DFT results

formula; symmetry; case; theory; result
LaLu5IrTe2; Amm2; -; PET-MAD-S 1.6 (machine-learned potential); heat of formation -0.86 eV/atom
CdO; Fm-3m; +0.75% axial strain in the [001] direction; LDA; "strain-induced change in total energy 0.324 meV/atom; uniaxial stress σ (positive in tension) 1.075 GPa"